r²SCAN+U gives triclinic MnCrRh$_2$O$_6$ (P1) a crystal density of 6.59 g/cm³ and a formation energy with respect to competing phases of 30 meV per atom.
PBEsol predicts that cubic La$_4$Pt$_3$ (I-43d) has a crystal density of 10.36 g/cm³ and a DOS at the Fermi level of 1.10 per eV per atom.
r²SCAN+D4 predicts that CN2S2Cl2 (P-1) has a crystal density of 2.08 g/cm³ and a formation energy with respect to competing phases of 238 meV per atom.
PBE gives CaCuSb (P63/mmc) a crystal density of 5.26 g/cm³, a formation energy with respect to competing phases of -64 meV per atom, a crystal binding energy relative to isolated atoms of 3.39 eV/atom and a DOS at the Fermi level of 0.06 per eV per atom.
vdW-DF3-opt2 gives orthorhombic ZrPCl (Pmmn) a crystal density of 3.74 g/cm³ and a formation energy with respect to competing phases of 198 meV per atom.
r2SCAN predicts that trigonal Sr$_2$Mn$_2$AgAs$_3$ (P3m1) has a crystal density of 5.30 g/cm³, a formation energy with respect to competing phases of 31 meV per atom, a crystal binding energy relative to isolated atoms of 3.59 eV/atom and a DOS at the Fermi level of 0.02 per eV per atom.
r²SCAN+U gives rhombohedral vanadium monoxide (R-3m) a crystal density of 5.50 g/cm³. When VO (Fm-3m) is measured, the density is 5.758 g/cm³.
r²SCAN+U predicts that K2CrVCl6 (I4/m) has a crystal density of 2.69 g/cm³ and a formation energy with respect to competing phases of 17 meV per atom.